Computed values

With GGA-PBEsol, we obtain for NaLiAu2F8 in C2/m (remark: doubtful: two programs disagree under PBEsol) a lowest zone-center optical phonon frequency (negative if imaginary) of -29.23 1/cm.
With r²SCAN, we obtain for rhombohedral CuInAl3GaO8 in R3m (under biaxial strain of -0.5% in the (0001) plane) a strain energy Es of 0.540 meV/atom and a mean in-plane stress (negative in compression) of -1.721 GPa.
With BLYP, we obtain for MoPt2-type WPt2 (-2.25% uniaxial deformation along [100]) a lowest zone-center optical phonon frequency (negative if imaginary) of 92.51 1/cm.
Calculations on Sn4SiGe3 in R3m with GGA-PBEsol yield a heat of formation of 0.10 eV atom⁻¹.
With BEEF-vdW, we obtain for orthorhombic CoNiB2 in Amm2 (P = 8 GPa) an atomic volume of 7.8 A^3/atom.
Calculations on orthorhombic InGaAl3N5 in Imm2 with PET-OMat-S (machine-learned potential) yield a Debye temperature derived from elastic moduli of 666.6 K.
With optB88-vdW, we obtain for Sc2GaAlN4 in P4/mmm an atomic volume of 10.5 A^3/atom.
With HSE, we obtain for monoclinic Tl4InBr3I2 in C2/m a heat of formation of -0.85 eV atom⁻¹.
Calculations on NaFe2IO6 in R3 with r²SCAN yield a lowest zone-center optical phonon frequency (negative if imaginary) of 116.0 1/cm.
With r²SCAN+SOC, we obtain for tetragonal Pt2AgCu5 in P4/mmm a heat of formation of -0.08 eV atom⁻¹.
Calculations on orthorhombic SrMgS4 in I222 with r²SCAN+D3(BJ)-ATM yield an electron effective mass of 0.52 m₀.
With GGA-PBEsol, we obtain for trigonal Ta5NbC3 in P3m1 an elastic stiffness constant C33 of 509.1 GPa, an elastic stiffness constant C44 of 129.1 GPa, a Hill-averaged Poisson ratio of 0.270, a longitudinal acoustic velocity (polycrystalline average) of 5.724 km s⁻¹, an aggregate shear-wave velocity VS of 3.212 km s⁻¹ and a Debye temperature derived from elastic moduli of 445.3 K.